When a gain peak (mostly the O-H stretch of hydrogen-bonded OH bonded to Si) in the infrared difference spectrum (after less before, reacting groups only, field normal to the surface, 20 cm-1 line width) of the step O-HfCl3* + H2S → O-HfCl2(SH)* + HCl (earlier: HfCl4 binds at O-H and loses Cl as HCl) on α-cristobalite SiO2(101) surface with 4.9 single silanol groups per nm² (1.6 nm² per periodic cell) is calculated with r2SCAN+rVV10 (remark: not checked against measurements; the product may have lower forms), the IR intensity increase ΔI per cell, as one line of the same peak height is 220 km/mol.
When an O atom (bonded to C, and to Zn of the surface; accepting an H bond from O) of intact adsorbed hexafluoroacetylacetone (enol) on fluorinated hexagonal (wurtzite) ZnO(10-10) with a surface F density of 11.9 nm⁻² (surface coverage 0.75 nm⁻²) is calculated with r2SCAN ΔSCF on r2SCAN+rVV10 geometries (remark: not checked against measurements; the surface is metastable, as it has a lower form; at best metastable, as a reacted form is lower; a bond of the surface opens; less sure, as electrons probably drifted into a level that the hole pulls down), the shift in O 1s binding energy from O bonded to C in gaseous Hhfac is 0.50 eV and the O 1s final-state (relaxation) shift relative to O bonded to C in gas-phase hfacH is -1.08 eV.
When Fe on Hf's site in HfZrO4 in Pc (net spin 6 μB at charge 0 and 5 μB at charge -1) is calculated with HSE (remark: the same atoms are lower as another defect; the spin is unsure; such energies were too low in their lab check), the vertical emission energy for radiative electron capture at charge state 0 is 3.45 eV.
We ran ωB97M-V/SMD//B3LYP-D4 on the H3PO4/H3O⁺ pathway for Si–N cleavage of the SiO_xN_y model cluster Si(OSiH3)(NH2)2-NHSiH3 in water (with 3 extra water molecules treated explicitly, 1 mol L⁻¹ preassembled etchant, via an associative pathway) (remark: this method missed its lab check) and found that its electronic energy change on forming the reactant complex from the isolated reactants is -97.1 kJ mol⁻¹, its electronic energy of the first transition state (Si-O bond formation) relative to the separated reactants is -94.1 kJ mol⁻¹, its electronic energy ΔE of the first intermediate (an adduct) with the separated reactants as zero is -165.5 kJ mol⁻¹, its ΔEel(TS2, Si–O formation) vs. separated reactants is -133.7 kJ mol⁻¹, its E_elec rel. to isolated reactants (2nd intermediate, adduct) is -163.5 kJ mol⁻¹ and its ΔEel of the H-transfer transition state TS3 vs. separated reactants is -152.7 kJ mol⁻¹.